Computed values

Formula & Space group & Theory & Remark & Alloy formation enthalpy from the P312 parent compounds RbLiSnCl$_6$ and RbLiSnBr$_6$ [meV/atom] \\
\hline
RbLiSnBr5Cl & P1 & SCAN & doubtful: it includes the strain energy of another functional's geometry & -0.310 \\
RbLiSnBrCl$_5$ & P1 & AM05 & - & -0.930 \\